First-principles data

At the RPBE on rescaled r2SCAN geometries level, cleavage along a (100) plane doped with Te at Mo sites in cubic Mo (#229) (Te areal density 2.52 nm⁻², i.e. 1 per 4 in-plane primitive cells, uncharged cell, interlayer spacing 1.58 Å at the cut) (remark: not checked against measurements; may be of another magnetic state) shows a change in unrelaxed cleavage energy per Te atom with respect to the pristine crystal of -3.32 eV, a rigid-block cohesive strength estimated at the separation of maximum traction in r2SCAN of 30.1 GPa and a relative change in peak traction compared with the pure crystal, estimated at the r2SCAN peak opening of -18.8 %.

According to rev-vdW-DF2//r2SCAN+rVV10, HBr adsorbed on hydroxylated monoclinic ZrO2(001), with 7.5 bridging OH per nm² (coverage 0.93 per nm², reacted: split into Br (on Zr) and H (on O), 1 Br-H bond opened) (remark: not checked against measurements; other products may be lower) has an adsorption energy with surface reaction, referenced to the gas-phase molecule (exothermic negative) of -1.37 eV.

According to DFT-r2SCAN, cubic SrTiO3 (Pm-3m) with Hf on 6.25% of the Ti sites (1.0×10²¹ cm⁻³) (periodic array of neutral dopants, at the undoped r2SCAN lattice, no spin-orbit coupling) (remark: not checked against measurements; forms that distort the whole host were lower) has a ΔE_VBM (doped minus undoped, host cores aligned) of -0.023 eV, a VBM spectral weight of 100 %, an atom-projected weight of Hf at the valence band edge EV of 0.0 %, a doping-induced conduction band edge shift (aligned at the host cores) of 0.040 eV, a conduction-band-edge spectral weight after doping of 86 % and a Hf character at the bottom of the conduction band of 0.6 %.

According to r2SCAN+rVV10, a surface Hf atom (bonded to 4 O, 2 F and H, and to C of the adsorbate; 1.0 Å below the adsorbate-free surface's top heavy atom) beside intact adsorbed ZnEt2 on surface-fluorinated monoclinic HfO2(001) bearing 7.6 bridging fluorine atoms per square nanometer (adsorbed at a surface density of 0.95 × 10¹⁴ per cm²) (remark: one of several forms of this termination; the surface is metastable, as it has a lower form) has a smallest bond length d(Hf–O) of 1.98 Å, a longest Hf–O bond length of 2.28 Å, a bond distance R(Hf–F) of 2.13 Å, a bond distance R(Hf–H) of 2.34 Å and a Hf–C bond length to the adsorbate of 2.64 Å.

At the harmonic transition-state theory on RPBE//rev-vdW-DF2 level, the reaction NiO(iPr-dad)* → NiO* + iPr-dad* on Ni(111) (iPr-dad: 1,4-diisopropyl-1,4-diazabutadiene) shows a decadic logarithm of the forward rate coefficient in s⁻¹ at 200 °C of -1.1, a decadic logarithm of the forward rate coefficient in s⁻¹ at 300 °C of 1.4, a decadic logarithm of the forward rate coefficient in s⁻¹ at 400 °C of 3.1 and a log10 of the site-normalized backward rate constant in s⁻¹ at unit coverages, 300 °C of 8.5.

At the DFT-r2SCAN level, Ta(Cu) Σ3 (111)/[1-10] symmetric tilt grain boundary, bcc Ta host with Cu at the boundary (one segregated atom for every 0.76 nm² of boundary) (remark: this method missed its lab check) shows an energy change on moving the solute from a substitutional site in bulk Ta to the most stable segregation site of -1.36 eV.

At the DFT-r2SCAN level, a Ca atom occupying a W lattice site in tetragonal W2N (#141) (remark: not checked against measurements; the host's order may not be its lowest; the ideal crystal is unstable in this method) shows a solution energy of Ca relative to bulk Ca and bulk W of -0.56 eV.

According to r2SCAN ΔSCF on r2SCAN+rVV10 geometries, a C atom (in C4H10AlO; bonded to 3 H and C; one of 2 alike) of the adsorbed product of the step O-H* + AlMe2(OiPr) → O-AlMe(OiPr)* + CH4 on Ge(100)-(2×1) with every dimer capped by one OH and one H, the OH groups aligned on one side of the row (adsorbed at a surface density of 0.78 × 10¹⁴ per cm²) (remark: its lab check passed, but had no case like this; the product may have lower forms) has a C 1s core-level binding energy (CLBE, from the surface's pre-adsorption vacuum level, aligned to one measured peak) of 289.14 eV.

At the ωB97M-V/SMD//B3LYP-D4 level, aqueous Si–Ge hydrolysis (cluster: SiH3-GeH3, model for: SiGe, reagent: H2O, assisting species: H3PO4) (microsolvated by 3 additional H2O, c(etchant) = 1 mol/L, direct path without an adduct) (remark: this method missed its lab check; the change with temperature is unreliable; ωB97M-V's barriers for Ge and SiGe are far above those from measured etch rates) shows a Δ‡G at 80 °C (greatest increase from the reactants or any preceding local minimum) of 130.1 kJ/mol, a log10 of the per-bond transition state theory rate in s⁻¹ at 80 °C in 1 M etchant of -6.4, a Δ‡G at 160 °C (greatest increase from the reactants or any preceding local minimum) of 144.9 kJ/mol and a log10 of the per-bond transition state theory rate in s⁻¹ at 160 °C in 1 M etchant of -4.5.

According to r2SCAN+rVV10, one Ta atom on free-standing monolayer 1H-MoTe2 with O in place of one Te of the upper face (remark: not checked against measurements; the top is a crossing of two electronic states; the path crosses beside the opening; a trap on the path costs more to leave; from below, a trap on the path costs more to leave) has a through-layer migration barrier for an atom landing on the upper face, relative to its landing site of 4.37 eV and an activation energy for passing through the sheet from below, starting from the landing site of 0.29 eV.

At the DFT-r2SCAN level, an In atom (bonded to 6 O at 2.10 to 2.34 Å) in amorphous indium gallium zinc oxide with an atomic ratio of In:Ga:Zn = 3:2:1 (defect-free, melt-quenched sample 4) (remark: such values missed their lab check, which had only other elements; a learned potential made the glass) shows a ¹¹⁵In C_Q of 183 MHz and an EFG tensor asymmetry of 0.36.

At the ωB97X-D3(BJ) level, the transition state of the gas-phase ligand exchange SiH2(CH3)2 + SiH4 → SiH3CH3 + SiH3CH3 (along the singlet reaction coordinate) shows a length of the forming Si–C bond of 2.11 Å and a Mayer bond order of the forming Si-C bond of 0.60.

At the DFT-r2SCAN level, Gd on Pb's site in PbZrO3 (Pbam) (on the 4h site with 8 O neighbours at a mean 2.73 Å) shows a gadolinium Bader net charge at a total defect charge of +1 of 2.23 e and a gadolinium Bader net charge at a total defect charge of -1 of 2.20 e.

At the DFT-r2SCAN level, a Si vacancy near the interface of SiO2 on Si0.75Ge0.25(110) strained to Si (0.8 Å into the Si0.75Ge0.25 from interface 2, at a site bonded to 1 O + 3 Si, Fermi level at the VBM of Si0.75Ge0.25, against Si) (remark: one site in one model; includes a wider rearrangement of the stack; not checked against measurements) shows a defect formation energy in charge state -1 of 2.87 eV.

According to DFT-r2SCAN, a free-standing (110) nanofilm (thickness 1.83 nm) of tetragonal AlTi (#123) (hkl in the 4-atom cell basis, number of atomic layers = 13, both surfaces terminated by Al) (remark: not checked against measurements; magnetic here, unlike the bulk, perhaps spuriously) has a per-atom excess energy E_exc vs. bulk (0 K, extra atoms vs. Al metal) of 0.145 eV/atom and a surface energy per nominal area at 0 K (excess atoms referenced to Al metal) of 1.32 J m-2.

According to rev-vdW-DF2, the band of the O-H stretch of OH bonded to Si (5 modes per cell) at the reacting site before the step O-H* + SiMe3(NMe2) → O-SiMe3* + HNMe2 on OH/Si(111) at 1 ML coverage (one OH atop each surface Si) (simulation cell of 1.2 nm²) (remark: an idealized termination) has an intensity-weighted band center in the harmonic approximation of 3633 1/cm.

At the HISS level, the complex formed by a C atom occupying an O lattice site and interstitial H in bixbyite In2O3 (spin state with total moment 1 μB for defect charge +2 and 0 μB for defect charge +1) (remark: it has rearranged away from the named sites; one charge is never the lowest (negative U); the host also self-traps holes; such barriers missed their lab check, and real ones can be far lower) shows a classical barrier to hole trapping by the defect in charge state +1, from configuration-coordinate curves of 0.72 eV and a Marcus barrier for hole capture in charge state +1 of 0.49 eV.

At the r2SCAN ΔSCF on r2SCAN+rVV10 geometries level, a C atom (in C4F3; bonded to 2 C, and to N of the surface) of reacted hexafluorobutadiene (split into 3 × F (on Al) and C4F3 (on Al and N)) on bare AlN(10-10) (coverage 1.08 per nm²) (remark: not checked against measurements; other products may be lower; less sure, as electrons probably drifted into a level that the hole pulls down) shows a ΔBE(C 1s) vs. gas-phase C4F6 C bonded to 2 C and F of -2.80 eV and a final-state (screening) part of the C 1s shift (relative to C bonded to 2 C and F in gaseous C4F6) of -2.26 eV.

According to ωB97M-V/SMD//B3LYP-D4, the fourth intermediate in the aqueous oxidation of the Ge-Si bond of Ge(OH)F2-SiH3 (a cluster model of SiGe) by H2O2 (3 further explicit waters, etchant at 1 mol/L, multistep oxidation; at this point: with the bond broken and nothing in its place) has an IAO atomic charge at the Ge centre of 1.02 e and an IAO charge on the leaving Si of 1.03 e.

At the PW6B95-D3(BJ)//ωB97X-D3(BJ) level, the product complex of the gas-phase protolysis Ru(C2H5)Cp(CO)2 + CH3CH2OH → Ru(CH3CH2O)(C2H5)(CO)2 + CpH (spin singlet) (remark: not checked against measurements) shows a ΔH(298 K) relative to separated reactants of 107.9 kJ/mol.

At the DFT (LDA) level, Ba/Hf co-doped CaTiO3 perovskite (6 Ba replacing Ca and 6 Hf replacing Ti per 8 f.u.) (one special quasirandom structure, stress-free, space group P1, pseudo-cubic axes ordered a ≤ b ≤ c) (remark: not checked against measurements) shows a unit-cell edge length a of 4.040 Å, a lattice parameter b of 4.048 Å, a c-axis length of 4.072 Å and a volume per formula unit of 66.58 Å^3.

At the optB88-vdW//rev-vdW-DF2 level, SiH3CH3(ads) → SiH2CH3(ads) + H(ads) on TiSi2(111) (C54 phase, Si termination, I precoverage 5.9 nm⁻²) (A = 1.36 nm²) (remark: the same calculation in rev-vdW-DF2 missed its lab check on clean surfaces' barriers; the layer has a lower arrangement that the search missed; the layer rearranges into a higher form than its reference, and a lower one may exist) shows a reaction barrier measured from the adsorbed reactant of 0.90 eV and an apparent activation barrier, referenced to the gas-phase reactant of 0.45 eV.

According to DD-PBE0 on HSE06 geometries, an oxygen divacancy in monoclinic ZnGaInO4 (#10) (Ga and Zn ordered in rows, charge +1, spin 1/2, on the O site with 3 In and 1 Zn at a mean 2.12 Å and the O site with 3 In and 1 Zn at a mean 2.12 Å, about C2h symmetry, nucleus: In with 4 O at 2.17 to 2.26 Å, 3.3 Å from the atom with the most spin, mean of 2 alike) (remark: this charge is never the stable one) has an indium-115 quadrupole coupling constant eQV_zz/h of 235 MHz and a Voronoi spin population of the atom of 0.084 electrons.

At the DFT-HSE06 level, a V_O–H complex near the SiO2/polar GaN interface (2.5 Å into amorphous SiO2 from interface 1 (Ga face, (0001), of GaN)) (remark: one site in one model) shows a net spin magnetic moment in charge state 0 of 1 μ_B, a minimum bond length at the H atom (H–Si bond), charge state 0 of 1.587 Å, an IAO charge on the hydrogen atom (q = 0) of -0.26 e and a maximum on-site spin moment from Hirshfeld partitioning, on Ga, charge state 0 of 0.50 μ_B.

At the rev-vdW-DF2 level, the reaction Ru(EtCp)(dmpd)* + O* → Ru(EtCp)* + CH3C(CH2)CHC(CH3)CH2O* on Ru(10-11) (dmpd: 2,4-dimethylpentadienyl) (remark: this method puts whole depositions too far uphill) shows an energy of reaction with all species adsorbed separately of -2.24 eV.

At the binary-encounter-Bethe (BEB) theory on G0W0 levels//ωB97X-D3(BJ) level, gaseous AlF3(PMe3) (name: trifluoro(trimethylphosphine)aluminium) (remark: not checked against measurements) shows a total electron-impact ionization cross section Q_ion(12 eV) of 0.0951 Å², a total electron-impact ionization cross section Q_ion(15 eV) of 0.773 Å², a total electron-impact ionization cross section Q_ion(20 eV) of 4.36 Å², a total electron-impact ionization cross section Q_ion(30 eV) of 10.3 Å², a total electron-impact ionization cross section Q_ion(50 eV) of 15.8 Å² and a total electron-impact ionization cross section Q_ion(70 eV) of 17.4 Å².

According to r2SCAN+rVV10//rev-vdW-DF2, dissociation of adsorbed cyclo[CH(SiCl2)CHCHCHCH] into adsorbed Cp and adsorbed SiCl2 on Mo/Si-terminated tetragonal MoSi2(110) (remark: the same calculation in rev-vdW-DF2 missed its lab check) has a reaction barrier measured from the adsorbed reactant of 1.27 eV.

At the DFT-r2SCAN level, Ni_i in amorphous Nb2O5 (defect charge 0, energetically preferred site of each cell, arithmetic mean over cells) (remark: this method missed its lab check; a learned potential made the glass; charge or spin leaves the guest in some cells; an electronic state is unsure) shows a separation of the nickel atom from its closest neighbor of 1.91 Å.

According to DD-PBE0 on HSE06 geometries, the complex formed by an As atom occupying a N lattice site and a F atom occupying a N lattice site in α-GaN (+1 charge state, S = 1/2, symmetry close to C1) (remark: this charge is never the stable one) has a total spin population on the As atoms of 0.03 electrons, a total spin population on the F atoms of 0.10 electrons, a total spin population on the Ga atoms of 0.54 electrons and a total spin population on the N atoms of 0.34 electrons.

At the rev-vdW-DF2 level, H diffusing outward at the Cu(100) surface (9 H* per cell, areal density 15.4 nm⁻², weakest-binding H emerging from its minimum-energy site ≤ 2.15 Å deep to its minimum-energy surface site, other H* staying adsorbed) (remark: not checked against measurements; a host atom moved far off its site; metastable, as a structure with another adatom moved lies lower; the saddle leads to a state with another adatom moved) shows a ZPE-uncorrected overall barrier of 0.38 eV.

According to r2SCAN molecular dynamics, the recoil ejection of AlCl2 from the surface of initially bare α-Al2O3(0001), then modified (O replaced by 2 Cl: 5.1 per nm²) (kick along the outward normal to the group AlCl2 as a whole, which has 2 Al-Cl bonds to the surface and whose Al lies 1.59 Å below the highest atom, 1.37 nm² cell at 0 K, one trajectory after a recoil of 4.294 eV, the departing fragment being the kicked atoms with any ligands that hung on them, less any that have broken away) (remark: may be off, as the trajectory didn't conserve energy well) has a surface-normal kinetic energy of the escaping fragment at 20.04 fs of 3.36 eV, a surface-normal kinetic energy of the escaping fragment at 41.04 fs of 1.95 eV and a surface-normal kinetic energy of the escaping fragment at 74.04 fs of 0.48 eV.

At the HSE06 on r2SCAN+rVV10 geometries level, layered hexagonal (held flat) GaN with Be on 8.33% of the cation sites and Zr on 8.33% of the cation sites (stress-free, one quasi-random Ga40Be4Zr4N48 cell) (remark: not checked against measurements) shows a relative energy with respect to the wurtzite phase of 360.1 meV per formula unit.